Calculated properties

Compound & Symmetry & Theory & Result \\
\hline
PtPd$_2$Mo & I4/mmm & r2SCAN meta-GGA & interband part of Im ε(ω) at a photon energy of 0.5 eV 52; interband part of Im ε(ω) at a photon energy of 0.75 eV 56; interband part of Im ε(ω) at a photon energy of 1 eV 42; interband part of Im ε(ω) at a photon energy of 1.25 eV 48; interband part of Im ε(ω) at a photon energy of 1.5 eV 44; interband part of Im ε(ω) at a photon energy of 2 eV 46 \\
In2Cr3O8 & C2/m & r2SCAN+U & ρλ figure of merit along the worst transport axis 210 ×10⁻¹⁶ Ω m² \\
Mg3Rh3Zn2B & P-62m & r2SCAN meta-GGA & N_4d(E$_F$) of Rh in states/(eV·Rh atom) 0.28; N_3d(E$_F$) of Zn in states/(eV·Zn atom) 0.004; N_2p(E$_F$) of B in states/(eV·B atom) 0.18 \\
MoRe2Te4 & P1 & r2SCAN+rVV10 & 5p-projected electron count per Te site in the occupied bands 4.2; tellurium 5p band centre (filled states only, valence band top at zero) -3.27 eV \\